First-principles data

With HSE06 hybrid DFT, we obtain for the (11-20) surface of calcium mercury iodide CaHgI2 in R-3m, rhombohedral (slab thickness = 15.4 Å) an avg. NN distance r<sub>NN</sub> of 3.246 Å, a slab thickness between the outermost nuclei of 13.90 Å and a minimum nearest-neighbour distance of 2.973 Å. Calculations on Zr3VIn2C2 in P3m1 with r2SCAN meta-GGA (remark: doubtful: a missing or small moment may come from starting with too little spin, or none) yield an electronic DOS in a window of about ±0.4 eV centered on the Fermi energy of 0.419 states/eV per atom.